DFT results

Co8Fe4SnSi3 (Pm-3m); SevenNet-0 (machine-learned potential); shear modulus (Hill average) 44.32 GPa; Young's modulus (Hill average) 124.8 GPa; elastic constant C11 251.5 GPa; elastic constant C12 214.8 GPa; elastic constant C44 78.79 GPa; Poisson's ratio (Hill average) 0.408
Mg4ZnGa (P4/mmm), +1.5% uniaxial strain along [100]; optB88-vdW; density of states within about 0.2 eV of the Fermi level 0.371 states/eV per atom
Mn3Co (I4/mmm); vdW-DF2; density of states within about 0.2 eV of the Fermi level 1.443 states/eV per atom
Pb2Zn2S3Te (Amm2); vdW-DF-cx; volume 27.3 Å³ per atom